{"formula": "a-InGaZnO4 (cooling rate 3 K/ps)", "case": "O atom (neighbours Ga at 1.84 Å (which has 4 O), In at 2.16 Å (4 O), In at 2.19 Å (6 O), In at 2.44 Å (6 O); 2.66 Å from the defect) at an O vacancy (charge +2; the missing O was bonded to 2 In, 1 Ga and 1 Zn; nearest metals Zn at 2.3 Å, Ga at 2.3 Å, In at 2.4 Å, In at 2.4 Å and Zn at 3.7 Å)", "xc": "r2SCAN ΔSCF", "remark": "not checked against measurements; a learned potential made the glass; without the cell's charged background, about 0.2 eV higher per unit of positive charge", "O 1s binding energy relative to the average for oxygen in the defect-free film [eV]": 0.36}
{"formula": "Si4O5N2-on-silicon system with (001) substrate orientation", "case": "Si atom (bonded to 2 O at 1.63 Å and 2 N at 1.71 to 1.78 Å; bonded to the added O; 4.1 Å into the amorphous Si4O5N2 from the interface) at a Si dangling bond (backed by two N and one O) with added OH (charge 0; 4.2 Å into the amorphous Si4O5N2 from the interface) in a stack", "xc": "PBEsol ΔSCF on HSE06 geometries", "remark": "atoms' shifts narrowly missed their lab check; one small model of the interface; the frozen core made Si's shifts 12% too large in test molecules", "Si 2p binding energy shift with respect to the same atom without the defect [eV]": 0.55, "Si 2p initial-state shift referenced to the same atom without the defect [eV]": 0.44, "ΔE_B^final(Si 2p), screening term only, vs. the same atom without the defect [eV]": 0.11}
{"formula": "hydroxylated hexagonal La2O3(0001), with 10.0 OH per nm²", "case": "band of the O-H stretch of OH bonded to three La (7 modes per cell), 1.2 nm² cell", "xc": "rev-vdW-DF2", "remark": "such values missed their lab check in r2SCAN+rVV10; one of several forms of this termination", "harmonic vibrational frequency (intensity-weighted average) [cm⁻¹]": 3672}
{"formula": "polar o-phase (Pca21) ZrO2 (101) film with 8 layers of metal ions and vacuum on both sides", "case": "polar c axis, 1 O²⁻ moved from the negative face to the positive face per 1×2 surface supercell of 74 Å²", "xc": "PBEsol on r2SCAN+rVV10 geometries", "remark": "not checked against measurements", "ΔE_vac (P+ surface minus P− surface) [eV]": 0.20}
{"formula": "am-Ga2O3", "case": "O atom (bonded to 3 Ga; 2.69 Å from the defect) at interstitial H (charge -1; as H on metal; nearest metals Ga at 1.5 Å, Ga at 2.5 Å, Ga at 2.8 Å, Ga at 3.2 Å and Ga at 3.4 Å)", "xc": "r2SCAN meta-GGA", "remark": "not checked against measurements; a learned potential made the glass; usually not the lowest form at this charge; without the cell's charged background, about 0.2 eV higher per unit of positive charge; with the core hole its sign may differ", "O 1s binding energy shift without final-state effects, relative to the O average in the defect-free film [eV]": -0.10, "O 1s binding energy shift in the initial-state approximation, relative to the same atom without the defect [eV]": -0.23}
{"formula": "aqueous-phase hydrolysis of the Si-N linkage by H3O⁺ in the SiF3-N(CH3)2 cluster representing SiCN", "case": "3 extra explicit H2O, [etchant] = 1 M, associative pathway", "xc": "ωB97M-V/SMD//B3LYP-D4", "remark": "this method missed its lab check; the change with temperature is unreliable; ωB97M-V's Si-N barriers are far below those from measured etch rates", "largest free energy barrier at 80 °C measured from the reactants or any preceding on- or off-pathway minimum [kJ/mol]": 59.1, "log10 of the Eyring rate constant per bond (s⁻¹) at 80 °C and 1 M etchant": 4.1, "largest free energy barrier at 160 °C measured from the reactants or any preceding on- or off-pathway minimum [kJ/mol]": 71.2, "log10 of the Eyring rate constant per bond (s⁻¹) at 160 °C and 1 M etchant": 4.4}
{"formula": "individual aluminum atom adsorbed on the (111) surface of gold under an equibiaxial compressive strain of 1.5%", "xc": "RPBE", "remark": "not checked against measurements", "E_d (hopping, easiest direction) [eV]": 0.070, "barrier for replacement of a surface-layer atom by the adatom (exchange process) [eV]": 0.094}
{"formula": "hexagonal boron nitride", "case": "C-on-B substitution paired with the N vacancy, at the measured lattice, charge -1, spin 1/2, about C1 symmetry, nucleus: N with 3 B at 1.44 to 1.47 Å, 2.83 Å from the atom with the most spin", "xc": "HSE06 hybrid DFT", "remark": "this charge is never the stable one", "p contribution to the site's PAW-sphere spin magnetisation [electrons]": 0.019}